| Compound | System | Functional | Remark | A_iso(¹³C) [MHz] | Dipolar part of the ¹³C hyperfine interaction, (A∥ − A_iso)/2 [MHz] |
|---|---|---|---|---|---|
| 3C-SiC | C-site vacancy, 3C polytype, charge +1, spin 1/2, about Cs symmetry, nucleus: C with 4 Si at 1.86 to 1.89 Å, 1.86 Å from the atom with the most spin, mean of 4 alike | r²SCAN on HSE06 geometries | in a test radical the isotropic part was over 25% off the all-electron value | 19.6 | 3.13 |